Formula  Case  Method  Total spin population on the Hf atoms [electrons]  Total spin population on the O atoms [electrons]  Total spin population on the Ru atoms [electrons]
monoclinic HfO2  Ru_{Hf} center, +2 charge state, S = 1, near-C1 symmetry  DD-PBE0 on HSE06 geometries  0.01  0.63  1.36